Task: estimate the r2SCAN + T-matrix and Boltzmann transport result for Sn on the Si site in 4H-CSi (4H polytype, hexagonal (h) Si site, neutral, averaged over directions) (remark: this method missed its lab check; rough, as it's largely extrapolated to long waves).
Answer: κL at 300 K with 1 × 10²¹ defects/cm³ 59.8 W/m·K